crystal	theory	remark	result
Mo(NH)Br* → Mo(NH)* + Br* on the Mo/N-terminated β-Mo₂N(001) surface	rev-vdW-DF2	the saddle has no imaginary mode on a rigid slab; the program warned about an electronic state	Mo-Br bond length in the transition state (breaking bond) 3.71 Å; total net Bader charge of the adsorbed species in the TS geometry -0.83 e; zero-point energy contribution to the forward activation barrier -0.03 eV
the reaction MoO2Br2* + Si* → MoO2Br* + SiBr* on Si-terminated tetragonal MoSi2(112)	rev-vdW-DF2	-	Mo-Br bond length in the transition state (breaking bond) 2.97 Å; dTS(Br-Si), forming bond 2.42 Å; magnitude of the imaginary vibrational wavenumber at the saddle point, slab kept rigid 38 1/cm; total net Bader charge of the adsorbed species in the TS geometry -2.04 e; zero-point energy contribution to the forward activation barrier 0.00 eV
elementary step MoBr₄* + * → MoBr₃* + Br* on Mo(321)	rev-vdW-DF2	it probably has a faster way to split; further bonds break past the saddle	Mo-Br bond length in the transition state (breaking bond) 2.91 Å; magnitude of the imaginary vibrational wavenumber at the saddle point, slab kept rigid 21 1/cm; total net Bader charge of the adsorbed species in the TS geometry -1.58 e; zero-point energy contribution to the forward activation barrier -0.01 eV